Within DFT-PBEsol, Sc$_6$ZnSe$_5$ in C2/m is found to have a formation energy of -1.46 eV per atom. Al-site Ge ($\mathrm{Ge_{Al}}$) in AlSi$_2$O$_6$ in C222 (substitution level 1/4) was studied in MACE-MPA-0 (machine-learned potential), where its substitution energy equals 1.53 eV.